Calculations on a (110)-oriented surface of L10 TiAl (6.0 Å film) with LDA (VWN) (remark: doubtful: it includes the strain energy of another functional's geometry) yield an E$_{surf}$ of 2.0 J m⁻².
With GGA-PBEsol, we obtain for a (010)-oriented surface of In$_2$GaAlP$_4$ (Cm) (8.0 Å film) an electron affinity χ of 3.9 eV.